{"compound": "B2 YCu", "method": "GGA-PBEsol", "volume [Å³/atom]": 20}